Calculated properties

According to RPBE, diffusion of the pair of substitutional B and a vacancy on Si sites along the (103)[010] symmetric tilt grain boundary in C11b WSi2 (remark: not checked against measurements) has a segregation energy relative to the same defect in bulk WSi2 (negative = favourable) of -1.74 eV.
At the PBEsol level, diffusion of the pair of substitutional Cu and a vacancy on Si sites along the coincidence interface of tetragonal WSi2(110) with Ti-terminated TiN(111) (domain-matched at 4:9 surface unit cells, 0.2° twist, TiN carrying strains of 1.2% and 0.4%) (remark: the same calculation in r2SCAN missed its lab check; an idealized interface) shows a segregation energy relative to the same defect in bulk WSi2 (negative = favourable) of -0.47 eV.